Compound, Symmetry, System, Functional, Calculated Eg (direct) [eV]
C4O6, P21/c, at 2 GPa, r2SCAN+D4, 4.157